* tetragonal BaMnCu3Ge3 (P4/nmm, no. 129): r2SCAN+rVV10 formation energy -0.21 eV/atom
* trigonal Na2NiF6 (P321, no. 150): r2SCAN+U average volume per atom 13.0 A^3/atom